{"formula": "Ti3AlC2", "sg": "P63/mmc", "case": "+1% uniaxial strain along [11-20]", "xc": "PET-MAD-S 1.6 (machine-learned potential)", "energy relative to the unstrained cell [meV/atom]": 1.127, "uniaxial stress, positive in tension [GPa]": 2.847}
{"formula": "Zr3HfO8", "sg": "Pmm2", "case": "+1.5% uniaxial strain along [100], other dimensions held", "xc": "GGA-PBEsol", "energy relative to the unstrained cell [meV/atom]": 2.580, "uniaxial stress, positive in tension [GPa]": 5.435}
{"formula": "cubic LaGdB12", "sg": "Fm-3m, #225", "case": "+1% uniaxial strain along [110]", "xc": "MACE-MPA-0 (machine-learned potential)", "energy relative to the unstrained cell [meV/atom]": 0.602, "uniaxial stress, positive in tension [GPa]": 1.893}
{"formula": "zinc-blende CdS", "sg": "F-43m", "case": "+0.75% uniaxial strain along [111]", "xc": "GGA-PBE", "energy relative to the unstrained cell [meV/atom]": 0.253, "uniaxial stress, positive in tension [GPa]": 0.511}
{"formula": "fluorite calcium difluoride", "case": "-1% biaxial strain in the (001) plane", "xc": "GGA-PBEsol", "energy relative to the unstrained cell [meV/atom]": 2.040, "mean in-plane stress, positive in tension [GPa]": -1.916}
{"formula": "orthorhombic Ga2AlAs3", "sg": "Imm2, #44", "case": "+1.6% biaxial strain in the (001) plane", "xc": "PET-OMat-S (machine-learned potential)", "energy relative to the unstrained cell [meV/atom]": 3.841, "mean in-plane stress, positive in tension [GPa]": 1.592}
{"formula": "orthorhombic MgSiAs2O8", "sg": "Amm2, #38", "case": "-2% uniaxial strain along [010]", "xc": "r²SCAN", "energy relative to the unstrained cell [meV/atom]": 4.605, "uniaxial stress, positive in tension [GPa]": -6.369}
{"formula": "orthorhombic In2O2ClBr", "sg": "Pmm2, #25", "case": "+1.5% shear strain between [100] and [001]", "xc": "PBE+D3(BJ)", "energy relative to the unstrained cell [meV/atom]": 0.179, "shear stress [GPa]": 0.184}
{"formula": "inverse perovskite Ti3InN", "case": "+1.5% uniaxial strain along [110]", "xc": "r²SCAN", "energy relative to the unstrained cell [meV/atom]": -1.671, "uniaxial stress, positive in tension [GPa]": 0.115}
{"formula": "wolframite-type scandium orthoniobate", "case": "-1% biaxial strain in the (001) plane", "xc": "rSCAN", "energy relative to the unstrained cell [meV/atom]": 2.500, "mean in-plane stress, positive in tension [GPa]": -3.101}
{"formula": "hexagonal HfMoN2", "sg": "P-6m2, #187", "case": "+3% shear strain between [11-20] and [1-100]", "xc": "MACE-MPA-0 (machine-learned potential)", "energy relative to the unstrained cell [meV/atom]": -2.717, "shear stress [GPa]": -1.065}
{"formula": "TlI", "case": "sheet, +3% biaxial strain in its plane", "xc": "rev-vdW-DF2", "energy relative to the unstrained cell [meV/atom]": 8.883, "mean in-plane stress, positive in tension [N/m]": 0.728}
{"formula": "trigonal Co2Pd", "sg": "P-3m1, #164", "case": "-3% biaxial strain in the (0001) plane, other dimensions held", "xc": "MACE-MPA-0 (machine-learned potential)", "energy relative to the unstrained cell [meV/atom]": 36.32, "mean in-plane stress, positive in tension [GPa]": -16.96}
{"formula": "monoclinic ordered GeS0.5Se0.5", "sg": "Pm, #6", "case": "+2% biaxial strain in the (001) plane", "xc": "DFT-LDA", "energy relative to the unstrained cell [meV/atom]": 5.363, "mean in-plane stress, positive in tension [GPa]": 2.000}
{"formula": "CuPt-ordered In0.5Ga0.5Sb", "case": "-2.25% biaxial strain in the (0001) plane", "xc": "GGA-PBEsol", "energy relative to the unstrained cell [meV/atom]": 10.05, "mean in-plane stress, positive in tension [GPa]": -2.345}
{"formula": "GeSi2O6", "sg": "C222", "case": "+2% uniaxial strain along [001]", "xc": "GGA-PBEsol", "energy relative to the unstrained cell [meV/atom]": 1.422, "uniaxial stress, positive in tension [GPa]": 1.622}
{"formula": "InGa3O6", "sg": "R3", "case": "-2.4% biaxial strain in the (0001) plane", "xc": "PET-OMAD-S (machine-learned potential)", "energy relative to the unstrained cell [meV/atom]": 15.79, "mean in-plane stress, positive in tension [GPa]": -10.22}
{"formula": "BaSrHf2O6", "sg": "P4/mmm", "case": "+1.6% biaxial strain in the (001) plane", "xc": "GGA-PBE", "energy relative to the unstrained cell [meV/atom]": 7.706, "mean in-plane stress, positive in tension [GPa]": 5.404}
{"formula": "monoclinic SnGeSi2O8", "sg": "P2/m, #10", "case": "+2.4% biaxial strain in the (001) plane, other dimensions held", "xc": "GGA-PBE", "energy relative to the unstrained cell [meV/atom]": 18.08, "mean in-plane stress, positive in tension [GPa]": 12.37}
{"formula": "AlGa3O6", "sg": "Cm", "case": "-1% biaxial strain in the (010) plane", "xc": "GFN1-xTB (tight binding)", "energy relative to the unstrained cell [meV/atom]": 1.747, "mean in-plane stress, positive in tension [GPa]": -2.568}
{"formula": "orthorhombic TiPtSi", "sg": "Pnma, #62", "case": "+2.4% biaxial strain in the (100) plane, other dimensions held", "xc": "r²SCAN", "energy relative to the unstrained cell [meV/atom]": 23.75, "mean in-plane stress, positive in tension [GPa]": 10.36}
{"formula": "tetragonal MnFe4", "sg": "I4/mmm, #139", "case": "-2% biaxial strain in the (001) plane", "xc": "MEAM (force field)", "energy relative to the unstrained cell [meV/atom]": 4.151, "mean in-plane stress, positive in tension [GPa]": -3.026}
{"formula": "rhombohedral Hf2Ti2CrC5", "sg": "R-3m, #166", "case": "+2% biaxial strain in the (0001) plane, other dimensions held", "xc": "GGA-PBEsol", "energy relative to the unstrained cell [meV/atom]": 16.30, "mean in-plane stress, positive in tension [GPa]": 12.09}
{"formula": "monoclinic ordered Ge0.5Si4.5C", "sg": "Cm, #8", "case": "+1.5% biaxial strain in the (010) plane", "xc": "PET-OMAD-S (machine-learned potential)", "energy relative to the unstrained cell [meV/atom]": 5.705, "mean in-plane stress, positive in tension [GPa]": 3.537}
{"formula": "orthorhombic CaZn3O4", "sg": "Amm2, #38", "case": "+1% biaxial strain in the (010) plane", "xc": "GGA-PBEsol", "energy relative to the unstrained cell [meV/atom]": 1.415, "mean in-plane stress, positive in tension [GPa]": 1.781}
{"formula": "orthorhombic ordered Sn0.3125Ge0.6875", "sg": "Pmm2, #25", "case": "-0.75% biaxial strain in the (010) plane", "xc": "MACE-MPA-0 (machine-learned potential)", "energy relative to the unstrained cell [meV/atom]": 0.954, "mean in-plane stress, positive in tension [GPa]": -0.761}
{"formula": "rutile germanium(IV) oxide", "sg": "P42/mnm, #136", "case": "-0.5% biaxial strain in the (001) plane", "xc": "PET-OMAD-S (machine-learned potential)", "energy relative to the unstrained cell [meV/atom]": 0.540, "mean in-plane stress, positive in tension [GPa]": -1.862}
{"formula": "Fe2SbPSe6", "case": "2D sheet, +6% biaxial strain in its plane", "xc": "SevenNet-l3i5 (machine-learned potential)", "energy relative to the unstrained cell [meV/atom]": 30.73, "mean in-plane stress, positive in tension [N/m]": 2.219}
{"formula": "ordered W0.5Mo0.5S2", "case": "2D sheet, +0.5% uniaxial strain in its plane, at right angles to a shortest lattice vector", "xc": "CHGNet 0.3.0 (machine-learned potential)", "energy relative to the unstrained cell [meV/atom]": 0.120, "uniaxial stress, positive in tension [N/m]": 0.270}
{"formula": "antifluorite dipotassium monoxide", "case": "+1.6% uniaxial strain along [111], other dimensions held", "xc": "DFT-LDA", "energy relative to the unstrained cell [meV/atom]": 0.782, "uniaxial stress, positive in tension [GPa]": 0.777}
{"formula": "ZrTi3O8", "sg": "P-4m2", "case": "+1.5% uniaxial strain along [110]", "xc": "GFN1-xTB (tight binding)", "energy relative to the unstrained cell [meV/atom]": 1.106, "uniaxial stress, positive in tension [GPa]": 2.144}
{"formula": "trigonal Nb2C (niobium hemicarbide)", "sg": "P-3m1, #164", "case": "+0.8% biaxial strain in the (0001) plane", "xc": "MACE-MPA-0 (machine-learned potential)", "energy relative to the unstrained cell [meV/atom]": 2.400, "mean in-plane stress, positive in tension [GPa]": 3.368}